DFT results

Al diffusion along the (21-31) twin boundary in hcp Ru; RPBE (remark: the same calculation in r2SCAN missed its lab check); relative energy of substitutional Al, referenced to the most stable Al state there: 0.00 eV; excess energy of the Al_Ru–V_Ru defect complex over the most favorable Al state there: 1.10 eV; relative energy of the Al interstitial or interstitialcy, referenced to the most stable Al state there: 1.02 eV